crystal & method & remark & result \\
\hline
film of C2/c Bi$_{2}$Se$_{3}$O$_{10}$(110) on P3$_{1}$21 Se(10$\bar{1}$0) & r²SCAN+rVV10 & - & work per unit area to separate the interface into two free surfaces 0.19 J/m^2; minimum atom–atom distance between film and substrate 2.86 Å; interface dipole Δ 0.27 eV \\
P$\bar{4}$2$_{1}$m AgYTe$_{2}$(001) on top of Pa$\bar{3}$ MgTe$_{2}$(100) & r²SCAN+rVV10 with HSE06 band edges & - & valence band offset ΔE$_{v}$ (positive if lower in MgTe$_{2}$) 0.26 eV; conduction band offset ΔE$_{c}$ (positive if lower in MgTe$_{2}$) -0.04 eV \\
film of P6/mmm ZrB$_{2}$(10$\bar{1}$1) on P6$_{3}$/mmc Ti(0001) & r²SCAN+rVV10 & - & work per unit area to separate the interface into two free surfaces 4.56 J/m^2; minimum atom–atom distance between film and substrate 2.30 Å; ΔΦ (ZrB$_{2}$ relative to Ti) -0.63 eV \\
c-BN(001)/Rh$_{2}$P interface & DFT-r2SCAN & - & interface energy per unit area 4.78 J/m^2 \\
VCoSi on GaP(001) & r²SCAN with HSE06 band edges & this method failed its lab check & n-SBH 1.24 eV; p-SBH 0.99 eV \\
4H-SiC covered by amorphous Al$_{0.7}$Ti$_{0.3}$O$_{1.41}$N$_{0.16}$ & DFT-r2SCAN & a learned potential made the glass & volumetric mass density of the gate dielectric 3.079 g cm⁻³; ε$_{∞}$ of the gate dielectric 3.427 \\
crystalline V3ZrC4 on amorphous Al2O3 & DFT-r2SCAN & a learned potential made the glass; this method failed its lab check & metal gate effective work function 4.126 eV \\
film of Cmc2$_{1}$ BaZnF$_{4}$(010) on Pnma SrHfO$_{3}$(001) & r²SCAN+rVV10 & - & work per unit area to separate the interface into two free surfaces 1.44 J/m^2; minimum atom–atom distance between film and substrate 1.88 Å; interface dipole Δ -0.33 eV \\